Computed values

[r2SCAN+rVV10] clean (110) surface of InP, As atom (bonded to 3 H, and to In of the surface) of intact adsorbed AsH3, adsorbed at an areal density of 0.68/nm²: minimum As–H bond length = 1.50 Å, maximum bond distance r_max(As–H) = 1.51 Å, d(As–In_surf) = 2.87 Å, perpendicular height above the outermost heavy atom of the adsorbate-free substrate = 1.8 Å